Computed values

1. a-SiO2, one He atom, most stable site in a single supercell, center 3.07 Å from the nearest unperturbed host atom, shortest guest–host distance d(He–O) = 3.07 Å: rev-vdW-DF2 on r²SCAN+rVV10 geometries (remark: not checked against measurements; a learned potential made the glass) solution energy (from the free gas, negative if bound) -0.05 eV
2. gas-phase ligand exchange Ir(EtCp)(cod) + Al(CH3)3 → Ir(CH3)(cod) + Al(EtCp)(CH3)2, cod: 1,5-cyclooctadiene: transition-state theory with Eckart tunneling on PW6B95-D3(BJ)//ωB97X-D3(BJ) (remark: not checked against measurements) log10 of the rate constant in cm³ molecule⁻¹ s⁻¹ (100 °C, high-pressure limit) -31.9, log10 of the rate constant in cm³ molecule⁻¹ s⁻¹ (200 °C, high-pressure limit) -27.1, log10 of the rate constant in cm³ molecule⁻¹ s⁻¹ (300 °C, high-pressure limit) -24.9, log10 of the rate constant in cm³ molecule⁻¹ s⁻¹ (400 °C, high-pressure limit) -23.4